DFT results

Within DFT (r2SCAN), a V_O⁰ center in a sheet of H₂O₂Zn (35-atom cell) (remark: doubtful) is found to have an electron affinity (EA) of 0.90 eV.

Within HSE06@PBE, a two-dimensional (2D) nanosheet of Br₆GeZn (space group #146) (5 layers) (remark: doubtful) is found to have an electron affinity (EA) of 5.44 eV.

Within rev-vdW-DF2, a two-dimensional (2D) nanosheet of Ge₆S₃Se₅Sn₂ (space group #6) (2 layers) (remark: doubtful: the reference from which the result counts may be unsound) is found to have an electron affinity (EA) of 3.93 eV.

Within HSEsol, a Ge_N center in a sheet of BN (1 in 16) is found to have an electron affinity (EA) of 4.19 eV.

Within HSE06@PBE, AlGa₂Sb₃(100) surface (space group #119) (8.8 Å film) is found to have an electron affinity (EA) of 3.73 eV.

When AlAs (F-43m) is measured, the electron affinity is 3.5 eV (approximate value). wurtzite AlAs(112̄0) surface (6.1 Å film) was studied in DFT-PBEsol, where its electron affinity (EA) equals 4.51 eV.

Within DFT (r2SCAN), the (010) surface of AgCuS (space group Pnma) (5.9 Å film) is found to have an electron affinity (EA) of 3.65 eV.

A sheet of Al2SeS (space group R3m) (2 layers) was studied in r2SCAN+D4, where its electron affinity (EA) equals 4.02 eV.

The (11-20) surface of InAlSb2 (space group R3m) (4.5 Å film) was studied in DFT-PBEsol, where its electron affinity (EA) equals 3.78 eV.

Within PBE+D3(BJ), the (11-20) surface of BiSb (space group R3m) (6.6 Å film) is found to have an electron affinity (EA) of 4.27 eV.

Within PBE0@PBE, the (11-20) surface of CaGaGeH (space group P3m1) (4.2 Å film) is found to have an electron affinity (EA) of 2.81 eV.

Within DFT-PBE, CdMgSSe(112̄0) surface (space group #156) (8.3 Å film) is found to have an electron affinity (EA) of 3.89 eV.